Computed values

crystal	symmetry	theory	magnetization M [μB/atom]
tetragonal Sc4CBi2	I4/mmm	DFT (r2SCAN)	0.16
CoAu3Zn4	P4/mmm	DFT (r2SCAN)	0.00
tetragonal LaY2Mg3	P4/mmm	DFT (r2SCAN)	0.01
cubic Mn3AuN	Pm-3m	DFT (r2SCAN)	2.20
Ba4ScRu3O12	R-3m	DFT (r2SCAN)	0.00
tetragonal SrMnFeAs2	I-4m2	DFT (r2SCAN)	0.00
rhombohedral Ba6AgN	R-3	DFT (r2SCAN)	0.02
hexagonal Cs6VAs4	P6_3mc	r2SCAN+rVV10	0.00
triclinic C24H40CoN2Si2	P-1	r2SCAN+rVV10	0.01
Ta2MnB2	P4/mbm	DFT (r2SCAN)	0.00
triclinic KMn(HSO4)(SO4)·2H2O	P1	r2SCAN+U	0.26
NiGaIO6	P-31c	DFT (r2SCAN)	0.00
monoclinic Ti8Se3	C2/m	DFT (r2SCAN)	0.00
Rb2TcI5Br	I4mm	r2SCAN+rVV10	0.00
cubic Ba2Rh3O9	I23	DFT (r2SCAN)	0.36
monoclinic C6H4Cl2N2NiO	P2/c	r2SCAN+rVV10	0.00